DFT results

crystal  system  theory  remark  result
the gas-phase reaction Ru(cymene) + Si(OH)4 → RuH(OSi(OH)3)(cymene)  second reactant: a molecular model of a silanol, in a model with no Si-H; surface modeled: silica; cymene: p-cymene  transition-state theory with Eckart tunneling on ωB97M-V//ωB97X-D3(BJ) (ωB97X-V for some structures)  not checked against measurements; another of the model's groups binds in the highest saddle, which may lie too low; needs a change of spin, so may be far slower; overstated, as the saddle lies below the reactants  log10 of the ratio of the singlet-path reaction rate to the collision rate at 100 °C in the high-pressure limit -3.5; log10 of the ratio of the singlet-path reaction rate to the collision rate at 200 °C in the high-pressure limit -4.4; log10 of the ratio of the singlet-path reaction rate to the collision rate at 300 °C in the high-pressure limit -5.0; log10 of the ratio of the singlet-path reaction rate to the collision rate at 400 °C in the high-pressure limit -5.4
bare W(110)  reaction Si2Cl6 → Si(SiCl3)Cl2* + Cl* at a full inhibitor layer of aniline (bound by aniline → C6H6N* + ½ H2; 2.0 per nm²), less one molecule per cell,, 1.48 nm² cell, gas at 10 Pa  transition-state theory on r2SCAN+rVV10  not checked against measurements; an upper limit; with estimated vibrations  log10 of the reaction probability at 400 °C 0.0